Calculated properties

With r2SCAN Berry phase and orbital centroids, we obtain for the C_B(-1,-1) C_B(-1,-2) C_N(-1,-2) C_N(0,0) defect in hBN under (+2, +2)% strain a Stark dipole moment of 19.2 D.